cadmium sulphide (CdS) [P63mc, hexagonal], (21-30)-oriented surface, outermost layer half a plane of CdS, subsurface CdS, from the bulk band edges by HSE06 hybrid DFT -> E_vac − E_CBM 4.53 eV [observed: CdS (wurtzite, P63mc): electron affinity = 4.73 eV]